Si₂GeSn (space group Pmm2, No. 25) | PBEsol | lattice constant a: 4.054 Å | lattice constant b: 4.078 Å | lattice constant c: 5.783 Å | density: 4.299 g/cm³ | mean distance to the nearest neighbour: 2.448 Å | shortest distance from Sn to its first shell of neighbours: 2.565 Å
RuCo₃NiSi₁₀ (space group Imm2, No. 44), (001)-plane biaxial strain: +3% | r²SCAN | density of states within about 0.4 eV of the Fermi level: 0.346 states/eV per atom | mean in-plane stress, positive in tension: 6.770 GPa
SrCaZr₂O₆ (space group P4/mmm, No. 123) | WC | mean electron mass: 0.49 electron masses
B₃V₃N₈ (space group P-6, No. 174) | PBEsol | lattice constant a: 7.429 Å | lattice constant c: 2.803 Å | density: 3.684 g/cm³ | mean distance to the nearest neighbour: 1.631 Å
AlScO₃ (space group P3m1, No. 156) | PBE+D3(BJ) (remark: without LO-TO splitting) | top optical phonon: 790 cm⁻¹
Hg₅Se₄Te (space group I-4m2, No. 119), [001] axis strained uniaxially by -1% | MACE-MPA-0 (machine-learned potential) | volume: 32.2 Å³ per atom
strontium cyanamide (SrCN₂) (space group R-3m, No. 166), fixed CaCN₂ cell | HSE06@PBE | calculated smallest direct gap: 5.471 eV
Co₃Pd₃In₂Sb₂ (space group Pmm2, No. 25) | PBEsol | density of states within about 0.2 eV of the Fermi level: 0.773 states/eV per atom | spin polarisation near the Fermi level: -31.43 % | largest spin moment on one atom: 1.141 μB